DFT results

clean (110) surface of NiAl, surface Al atom (bonded to 6 Ni and 4 Al, and to C of the adsorbate; 0.1 Å below the adsorbate-free surface's top heavy atom; one of 2 alike) beside intact adsorbed C2H2, θ = 1.08 nm⁻² by r2SCAN+rVV10 -> shortest Al–Ni bond length 2.42 Å, maximum Al–Ni bond length 2.61 Å, minimum Al–Al bond length 2.82 Å, Al-Al bond length (max) 2.91 Å, Al–C bond length to the adsorbate 2.01 Å